LaAgZn11 in C2/m | r²SCAN | absorption cross section per unit volume of a small sphere in water from 400 to 700 nm 11 μm²/μm³ | absorption cross section per unit volume of a small sphere in water from 700 to 1350 nm 3.3 μm²/μm³
CaYPd2In4 in Amm2 | r²SCAN | absorption cross section per unit volume of a small sphere in water from 400 to 700 nm 18 μm²/μm³ | absorption cross section per unit volume of a small sphere in water from 700 to 1350 nm 6.1 μm²/μm³
AuZn2 in Cmcm | r²SCAN | absorption cross section per unit volume of a small sphere in water from 400 to 700 nm 12 μm²/μm³ | absorption cross section per unit volume of a small sphere in water from 700 to 1350 nm 2.8 μm²/μm³
MgPd12In3 in P4/mmm | r²SCAN | absorption cross section per unit volume of a small sphere in water from 400 to 700 nm 17 μm²/μm³ | absorption cross section per unit volume of a small sphere in water from 700 to 1350 nm 5.2 μm²/μm³
PaCoAl in P-62m | r²SCAN | absorption cross section per unit volume of a small sphere in water from 400 to 700 nm 9.3 μm²/μm³ | absorption cross section per unit volume of a small sphere in water from 700 to 1350 nm 3.7 μm²/μm³
Ca4PdIn in C2/c | r²SCAN | absorption cross section per unit volume of a small sphere in water from 400 to 700 nm 44 μm²/μm³ | absorption cross section per unit volume of a small sphere in water from 700 to 1350 nm 6.0 μm²/μm³
FeCo7 in P4/mmm | r²SCAN | absorption cross section per unit volume of a small sphere in water from 400 to 700 nm 15 μm²/μm³ | absorption cross section per unit volume of a small sphere in water from 700 to 1350 nm 4.3 μm²/μm³
YPt9Al2 in P4/mmm | r²SCAN | absorption cross section per unit volume of a small sphere in water from 400 to 700 nm 9.8 μm²/μm³ | absorption cross section per unit volume of a small sphere in water from 700 to 1350 nm 4.7 μm²/μm³
Cu2Au2Ga in Cmc21 | r²SCAN | absorption cross section per unit volume of a small sphere in water from 400 to 700 nm 18 μm²/μm³ | absorption cross section per unit volume of a small sphere in water from 700 to 1350 nm 3.3 μm²/μm³
ZnGa4 in P-421c | r²SCAN | absorption cross section per unit volume of a small sphere in water from 400 to 700 nm 3.8 μm²/μm³ | absorption cross section per unit volume of a small sphere in water from 700 to 1350 nm 1.1 μm²/μm³
MgRh2Sb in P4/mmm | r²SCAN | absorption cross section per unit volume of a small sphere in water from 400 to 700 nm 17 μm²/μm³ | absorption cross section per unit volume of a small sphere in water from 700 to 1350 nm 6.1 μm²/μm³
TaNbCo4 in F-43m | r²SCAN | absorption cross section per unit volume of a small sphere in water from 400 to 700 nm 11 μm²/μm³ | absorption cross section per unit volume of a small sphere in water from 700 to 1350 nm 3.6 μm²/μm³
HfCoRuGa in F-43m | r²SCAN | absorption cross section per unit volume of a small sphere in water from 400 to 700 nm 11 μm²/μm³ | absorption cross section per unit volume of a small sphere in water from 700 to 1350 nm 3.2 μm²/μm³
ScTaFeRu in F-43m | r²SCAN | absorption cross section per unit volume of a small sphere in water from 400 to 700 nm 8.3 μm²/μm³ | absorption cross section per unit volume of a small sphere in water from 700 to 1350 nm 4.4 μm²/μm³
MgPt2Zn5 in Immm | r²SCAN | absorption cross section per unit volume of a small sphere in water from 400 to 700 nm 20 μm²/μm³ | absorption cross section per unit volume of a small sphere in water from 700 to 1350 nm 3.7 μm²/μm³
Sc4CoCu2Zn in R-3m | r²SCAN | absorption cross section per unit volume of a small sphere in water from 400 to 700 nm 21 μm²/μm³ | absorption cross section per unit volume of a small sphere in water from 700 to 1350 nm 9.5 μm²/μm³
ZrRhP in Pnma | r²SCAN | absorption cross section per unit volume of a small sphere in water from 400 to 700 nm 11 μm²/μm³ | absorption cross section per unit volume of a small sphere in water from 700 to 1350 nm 2.7 μm²/μm³
CaCu9Zn2 in I41/amd | r²SCAN | absorption cross section per unit volume of a small sphere in water from 400 to 700 nm 23 μm²/μm³ | absorption cross section per unit volume of a small sphere in water from 700 to 1350 nm 1.6 μm²/μm³
CaRh3GaGe in P-6m2 | r²SCAN | absorption cross section per unit volume of a small sphere in water from 400 to 700 nm 23 μm²/μm³ | absorption cross section per unit volume of a small sphere in water from 700 to 1350 nm 4.4 μm²/μm³
Ag3Te in I4/mmm | r²SCAN | absorption cross section per unit volume of a small sphere in water from 400 to 700 nm 15 μm²/μm³ | absorption cross section per unit volume of a small sphere in water from 700 to 1350 nm 4.6 μm²/μm³
Ni6CuGa5 in Cmmm | r²SCAN | absorption cross section per unit volume of a small sphere in water from 400 to 700 nm 24 μm²/μm³ | absorption cross section per unit volume of a small sphere in water from 700 to 1350 nm 8.0 μm²/μm³
LaEuH5 in I41md | r²SCAN | absorption cross section per unit volume of a small sphere in water from 400 to 700 nm 4.0 μm²/μm³ | absorption cross section per unit volume of a small sphere in water from 700 to 1350 nm 4.6 μm²/μm³
V2Si in Pnma | r²SCAN | absorption cross section per unit volume of a small sphere in water from 400 to 700 nm 11 μm²/μm³ | absorption cross section per unit volume of a small sphere in water from 700 to 1350 nm 4.2 μm²/μm³
NiSn4 in Ccce | r²SCAN | absorption cross section per unit volume of a small sphere in water from 400 to 700 nm 8.2 μm²/μm³ | absorption cross section per unit volume of a small sphere in water from 700 to 1350 nm 2.6 μm²/μm³